Relaxed structures from a DFT study of an adatom of O on the S face on free-standing monolayer MoSSe (Janus 2H)

They can include metastable forms and reference structures, such as a clean host or a free molecule. Learned potentials proposed many of the starting structures, and made any amorphous part.

A slab (Mo36OS36Se36, charge +1, net moment 1 μB), relaxed in HSE06:
109
Lattice="19.289 0 0 -9.6445 16.7047 0 0 0 19" pbc="T T F"
Se 0.006 1.876 7.211
Se 3.216 1.856 7.232
Se 6.43 1.857 7.235
Se 9.644 1.855 7.235
Se 12.855 1.856 7.231
Se 16.071 1.879 7.21
Se -1.608 4.646 7.233
Se 1.61 4.647 7.232
Se 4.824 4.64 7.234
Se 8.035 4.638 7.234
Se 11.25 4.642 7.233
Se 14.465 4.645 7.232
Se -3.215 7.428 7.234
Se 0.002 7.426 7.235
Se 3.213 7.423 7.235
Se 6.428 7.424 7.235
Se 9.646 7.421 7.233
Se 12.858 7.423 7.234
Se -4.819 10.207 7.234
Se -1.609 10.207 7.235
Se 1.605 10.208 7.236
Se 4.819 10.203 7.233
Se 8.035 10.205 7.23
Se 11.255 10.205 7.232
Se -6.424 12.989 7.232
Se -3.213 12.993 7.235
Se -0.001 12.991 7.236
Se 3.206 12.988 7.231
Se 6.413 12.982 7.215
Se 9.663 12.979 7.211
Se -8.018 15.772 7.212
Se -4.814 15.776 7.232
Se -1.609 15.775 7.235
Se 1.601 15.777 7.233
Se 4.805 15.768 7.215
Se 8.036 15.776 7.24
Mo 0.029 0.018 8.889
Mo 6.431 0.002 8.919
Mo 16.045 0.025 8.891
Mo -1.606 2.778 8.906
Mo 1.603 2.789 8.91
Mo 4.821 2.784 8.917
Mo 8.038 2.783 8.919
Mo 11.252 2.787 8.916
Mo 14.467 2.783 8.909
Mo -3.216 5.573 8.916
Mo 0 5.569 8.917
Mo 3.217 5.568 8.918
Mo 6.43 5.57 8.918
Mo 9.64 5.566 8.918
Mo 12.86 5.567 8.917
Mo 4.818 8.35 8.918
Mo -1.606 8.351 8.919
Mo 1.608 8.354 8.919
Mo 8.04 8.351 8.916
Mo 11.252 8.353 8.917
Mo 14.464 8.351 8.918
Mo -6.426 11.133 8.916
Mo -3.214 11.138 8.919
Mo -0.004 11.135 8.92
Mo 3.217 11.134 8.917
Mo 6.427 11.14 8.911
Mo 9.643 11.138 8.909
Mo -8.04 13.924 8.907
Mo -4.823 13.921 8.917
Mo -1.606 13.92 8.919
Mo 1.607 13.924 8.917
Mo 4.817 13.918 8.909
Mo 8.043 13.882 8.891
Mo -6.428 16.698 8.911
Mo -0.004 16.703 8.919
Mo 3.216 16.699 8.911
S 8.03 15.771 10.329
S 0.003 1.853 10.427
S 3.21 1.853 10.428
S 6.428 1.859 10.436
S 9.647 1.855 10.435
S 12.859 1.853 10.429
S 16.074 1.859 10.428
S -1.609 4.633 10.429
S 1.607 4.642 10.433
S 4.824 4.638 10.436
S 8.035 4.638 10.437
S 11.251 4.642 10.435
S 14.469 4.638 10.431
S -3.215 7.426 10.436
S 0.002 7.423 10.436
S 3.213 7.422 10.437
S 6.43 7.427 10.435
S 9.646 7.423 10.434
S 12.857 7.422 10.435
S -4.82 10.208 10.436
S -1.61 10.206 10.437
S 1.607 10.211 10.436
S 4.826 10.207 10.433
S 8.035 10.209 10.429
S 11.25 10.212 10.431
S -6.436 12.993 10.429
S -3.216 12.995 10.436
S 0.003 12.992 10.436
S 3.214 12.992 10.433
S 6.43 12.996 10.427
S 9.648 12.992 10.428
S -8.04 15.781 10.427
S -4.821 15.776 10.434
S -1.61 15.775 10.437
S 1.607 15.78 10.434
S 4.826 15.776 10.427
O 8.027 15.768 11.79

A slab (Mo36OS36Se36, charge -1, net moment 1 μB), relaxed in HSE06:
109
Lattice="19.289 0 0 -9.6445 16.7047 0 0 0 19" pbc="T T F"
Se 0.002 1.875 7.211
Se 3.215 1.856 7.227
Se 6.431 1.856 7.228
Se 9.645 1.856 7.228
Se 12.859 1.856 7.226
Se 16.072 1.874 7.21
Se -1.607 4.646 7.227
Se 1.61 4.645 7.227
Se 4.823 4.641 7.228
Se 8.037 4.64 7.228
Se 11.252 4.64 7.228
Se 14.466 4.646 7.227
Se -3.214 7.426 7.229
Se 0 7.426 7.229
Se 3.214 7.424 7.229
Se 6.43 7.424 7.228
Se 9.645 7.424 7.228
Se 12.86 7.424 7.229
Se -4.82 10.207 7.229
Se -1.607 10.208 7.231
Se 1.606 10.207 7.229
Se 4.818 10.204 7.227
Se 8.037 10.208 7.227
Se 11.256 10.204 7.227
Se -6.424 12.989 7.227
Se -3.212 12.991 7.229
Se -0.001 12.991 7.229
Se 3.21 12.989 7.227
Se 6.415 12.981 7.211
Se 9.66 12.981 7.212
Se -8.019 15.769 7.212
Se -4.816 15.775 7.227
Se -1.607 15.775 7.229
Se 1.602 15.774 7.226
Se 4.805 15.769 7.21
Se 8.037 15.776 7.239
Mo 0.029 0.017 8.889
Mo 6.431 0 8.907
Mo 9.644 0 8.909
Mo 16.044 0.017 8.886
Mo -1.608 2.784 8.901
Mo 1.604 2.788 8.902
Mo 4.823 2.784 8.908
Mo 8.038 2.784 8.908
Mo 11.252 2.784 8.906
Mo 14.471 2.787 8.904
Mo -3.215 5.57 8.907
Mo 0.001 5.57 8.909
Mo 3.216 5.569 8.909
Mo 6.43 5.568 8.907
Mo 9.645 5.568 8.909
Mo 12.859 5.568 8.909
Mo -4.821 8.352 8.911
Mo -1.607 8.352 8.911
Mo 1.608 8.352 8.909
Mo 4.822 8.351 8.91
Mo 8.038 8.352 8.907
Mo 11.252 8.351 8.908
Mo -6.427 11.134 8.908
Mo -3.214 11.136 8.909
Mo 0 11.136 8.911
Mo 3.214 11.134 8.908
Mo 6.424 11.138 8.902
Mo 9.649 11.137 8.905
Mo -8.036 13.92 8.9
Mo -4.819 13.92 8.909
Mo -1.606 13.92 8.91
Mo 1.605 13.92 8.907
Mo 4.823 13.921 8.902
Mo 8.036 13.886 8.888
Mo -6.428 16.7 8.903
Mo 3.214 16.699 8.903
S 8.036 15.777 10.322
S 0.001 1.858 10.416
S 3.211 1.855 10.416
S 6.43 1.855 10.421
S 9.647 1.858 10.421
S 12.861 1.854 10.415
S 16.075 1.855 10.416
S -1.609 4.638 10.418
S 1.609 4.639 10.42
S 4.824 4.64 10.421
S 8.036 4.64 10.421
S 11.253 4.637 10.421
S 14.468 4.641 10.42
S -3.214 7.422 10.423
S 0.001 7.425 10.423
S 3.214 7.424 10.422
S 6.431 7.423 10.421
S 9.645 7.425 10.421
S 12.858 7.424 10.422
S -4.821 10.209 10.423
S -1.608 10.208 10.424
S 1.608 10.207 10.423
S 4.823 10.209 10.421
S 8.035 10.211 10.416
S 11.253 10.206 10.42
S -6.432 12.993 10.418
S -3.213 12.991 10.423
S 0.002 12.993 10.423
S 3.216 12.994 10.417
S 6.429 12.99 10.416
S 9.646 12.993 10.416
S -8.035 15.775 10.416
S -4.82 15.778 10.42
S -1.608 15.777 10.422
S 1.608 15.775 10.42
S 4.823 15.777 10.416
O 8.031 15.778 11.79
